Calculated properties

* hexagonal Sr₃InO in No. 194: r2SCAN+rVV10 ε′(633 nm) 0.82, imaginary permittivity ε″ at 633 nm 18
* MnCu2Al3 in P4/mmm: DFT (r2SCAN) ε′(633 nm) -5.0, imaginary permittivity ε″ at 633 nm 26
* orthorhombic LaCoGa₂ in No. 63: DFT (r2SCAN) ε′(633 nm) 1.6, imaginary permittivity ε″ at 633 nm 20
* monoclinic Mg₂In₃Bi₂ in No. 12: r2SCAN+rVV10 ε′(633 nm) -12, imaginary permittivity ε″ at 633 nm 36